First-principles data

Task: estimate the r²SCAN result for ZnGaAsS (R3m) (remark: doubtful).
Answer: c-axis lattice thermal conductivity at 300 K 19.70 W/m·K

Q: What does rev-vdW-DF2 give for AgRhS2 (R-3m) (on the lattice of AuRhS2)?
A: The computed electronic band gap is 0.6 eV.